Calculated properties

* CH3C(CH2)OH* → CH3C(CH)OH* + H* on Ru(10-15): r2SCAN+rVV10//rev-vdW-DF2 (remark: the same calculation in rev-vdW-DF2 missed its lab check) activation barrier from the adsorbed reactant 0.48 eV, energy of the transition state relative to the gas-phase reactant -1.75 eV
* gas-phase reaction Ru(chd)(CO)2 + Si(OH)(CH3)(OSiH3)2 → RuH(OSi(CH3)(OSiH3)2)(chd)(CO)2, second reactant: a molecular model of a silanol beside a methyl; surface modeled: a low-k organosilicate; chd: 1,3-cyclohexadiene: ωB97X-D3(BJ) Hirshfeld charge on the Ru in the first reactant 0.30 e, H-O distance (reacting bond in the second reactant) 0.96 Å, H-O Mayer bond order (reacting bond in the second reactant) 0.93
* ZnHI → ZnI + H (gas phase): PBE0-D3(BJ)//ωB97X-D3(BJ) (remark: not checked against measurements) bond dissociation energy at 0 K 3.10 eV
* AlMe3 adsorbed on bare Mo(110), coverage 0.89 per nm², intact: r2SCAN+rVV10 (remark: at best metastable, as a reacted form is lower in r2SCAN+rVV10) deformation energy of the surface 0.20 eV, deformation energy of the adsorbate 0.58 eV, interaction energy of the deformed adsorbate and surface -2.93 eV, nonlocal dispersion term of the adsorption energy -0.56 eV
* silicon, B(Si)-N(Si) complex, charge -1, spin 1/2, about C3v symmetry, nucleus: Si with 1 B at 2.01 Å and 3 Si at 2.36 to 2.38 Å, 2.01 Å from the atom with the most spin, mean of 3 alike: PBEsol on HSE06 geometries (remark: sensitive to the k-mesh; the isotropic part lacks core polarization) isotropic ²⁹Si hyperfine coupling a 13.4 MHz, axial ²⁹Si hyperfine coupling b (A∥ = a + 2b) 0.19 MHz
* H2O on amorphous Si3N4 (4.3 NH2 and 4.3 NH per nm²), undissociated, 0.86 molecules/nm²: rev-vdW-DF2//r2SCAN+rVV10 (remark: not checked against measurements; one small patch, and a learned potential made the glass; the surface is metastable, as it has a lower form) adsorption energy (negative if bound) -0.71 eV
* Mg-doped wurtzite ZnO with Mg on 66.7% of cation sites, (0001) film, +1% biaxial strain, one Mg32Zn16O48 SQS, lowest-barrier unconstrained switching path found, 48 f.u.: HSE06 on r2SCAN+rVV10 geometries calculated band gap (at the transition state) 4.06 eV
* platinum silicide [Pnma, #62], (001) face, outer planes as cut: Si/Si/Pt/Pt at depths of 0.0/1.0/1.7/2.3 Å, axes: 5.7 × 3.6 × 6.0 Å: r2SCAN+rVV10//rev-vdW-DF2 (remark: not checked against measurements) work function 5.02 eV [lab value: PtSi (Pnma): work function = 5.4 eV (300 K)]
* the gas-phase dissociative electron attachment e⁻ + SnHMe3 → SnHMe2 + CH3⁻: B2GP-PLYP-D3(BJ)//ωB97X-D3(BJ) (remark: not checked against measurements) thermochemical threshold energy at 0 K 2.95 eV
* copper [Fm-3m, #225], Ag substituting for Cu at the unstable stacking fault for 1/6[11-2] slip on (111): RPBE on r2SCAN geometries (remark: not checked against measurements) segregation energy (on the site nearest the fault plane, negative if bound) -0.059 eV
* Pbcn HfO2 (001) slab in vacuum (2 cation layers), pristine surface, indexed using lattice parameters 4.9, 5.7 and 5.2 Å: r2SCAN+rVV10 (remark: not checked against measurements; the film left that phase as it relaxed, and what it became depends on the search) excess stress per face along the cell's 4.90 Å edge (positive if tensile) 0.34 N/m, excess stress per face perpendicular to the cell's 4.90 Å edge (positive if tensile) 3.40 N/m, magnitude of the shear excess stress per face along the cell's 4.90 Å edge 4.89 N/m
* amorphous Al2O3 with a surface OH density of 7.2 nm⁻², surface Al atom (bonded to 5 O, and to F of the adsorbate; 2.0 Å below the adsorbate-free surface's top heavy atom) beside intact adsorbed SiMe3F, at a coverage of 0.90/nm²: PBEsol ΔSCF on r2SCAN+rVV10 geometries (remark: its lab check passed, but had no case like this; one small patch, and a learned potential made the glass; the surface is metastable, as it has a lower form) core-level Al 2p3/2 binding-energy shift (relative to the substrate's own line) 0.88 eV